First-principles data

ZnInGaS4 (P21/m); r2SCAN+rVV10; calculated density 4.19 g/cm3; energy above the convex hull of competing phases 9 meV/atom; crystal binding energy relative to isolated atoms 3.67 eV per atom
CuF6Mn2 (C2/m); r2SCAN+U; magnetic moment per atom 1.00 μ_B/atom
Ge2Hf2ScTi (P-4m2); DFT-r2SCAN; calculated density 8.82 g/cm3; energy above the convex hull of competing phases 72 meV/atom; crystal binding energy relative to isolated atoms 5.55 eV per atom; electronic density of states at the Fermi level N(E_F) 0.44 per eV per atom
CrRhSn2 (P21); DFT-r2SCAN; E_form -0.11 eV per atom
C2Mn4Mo (C2/c), (11-1) face; DFT-r2SCAN; specific surface energy 1.98 J/m2
O4PdSc2 (P2/c); DFT-r2SCAN; E_form -2.80 eV per atom
Fe2O5Ti (Pm); r2SCAN+U; E_form -2.15 eV per atom; vs lab value: Fe2O5Ti (pseudobrookite, Cmcm): formation enthalpy = -1753.5 kJ/mol (298 K)
IrMn2 (Cmcm); DFT-r2SCAN; shear modulus of elasticity 101 GPa; Young's modulus 250 GPa
CCr6Ga2GeN2 (Cmcm); DFT-r2SCAN; magnetic moment per atom 0.00 μ_B/atom
Cs2PtI4Cl2 (C2/m); DFT-r2SCAN; E_form -1.11 eV per atom
LaTiVO6 (P-1); r2SCAN+rVV10; calculated density 4.43 g/cm3; energy above the convex hull of competing phases 34 meV/atom; crystal binding energy relative to isolated atoms 6.77 eV per atom
Al3Be6Ca2MgP9 (P63); DFT-HSE06; computed bandgap 1.53 eV
SnGe2Si (I-42d); DFT-r2SCAN; magnetic moment per atom 0.00 μ_B/atom
CoO3Sc (Pnma); derived from r2SCAN and from the RPA on formation and cohesion (on r2SCAN's orbitals); absolute deviation of the functional's formation energy E_f from the RPA value 0.05 eV per atom
CuLa2NiO5 (P2/c); r2SCAN+U; E_form -2.50 eV per atom
Ba2VO4 (I4/mmm); r2SCAN+U; maximum atomic magnetic moment μ_max 0.78 μ_B; J_s 0.00 T; magnetic energy difference ΔE = E_other − E_FM (lowest-energy other order) -52 meV per magnetic atom